formula, symmetry, method, magnetic moment per atom [μB per atom]
ClFeLiO6, No. 149, PBEsol, 0.2
LaNiO4, No. 2, HSE06, 0.2